Simulation summary

With HSE06 on r²SCAN geometries, we obtain for an In atom (neighbours O at 2.16, 2.23, 2.23, 2.27 and 2.31 Å; H at 1.86 Å; nearest metal Zn at 3.19 Å; 1.86 Å from the defect) at an O vacancy holding two H (charge +2; as one H on metal and a hydroxyl; the missing O was bonded to 2 In and 2 Zn; nearest metals Zn at 2.2 Å, In at 2.2 Å, Zn at 2.3 Å, In at 2.6 Å and In at 2.9 Å) in amorphous In-Zn oxide (In:Zn = 2:1) (remark: such values missed their lab check, which had only other elements; a learned potential made the glass; includes a lasting rearrangement of the glass) a quadrupole coupling C_Q of ¹¹⁵In of -190 MHz and a field-gradient asymmetry η of 0.83.
With HISS, we obtain for a Si vacancy with added 4 H near the interface of SiO₂ on Si₀.₇₅Ge₀.₂₅(001) strained to Si (3.5 Å from interface 1 on the Si₀.₇₅Ge₀.₂₅ side) (remark: one site in one model; a nearby site is lower; a lower state of another sort isn't counted; includes a wider rearrangement of the stack; not checked against measurements) a binding energy (positive if bound) relative to 4 free H atoms (charge 0 before and after) of 12.55 eV, a binding energy (positive if bound) relative to 4 free H atoms (Fermi level at the VBM of Si0.75Ge0.25) of 12.55 eV and a binding energy (positive if bound) relative to 4 free H atoms (Fermi level at mid-gap of Si0.75Ge0.25) of 12.55 eV.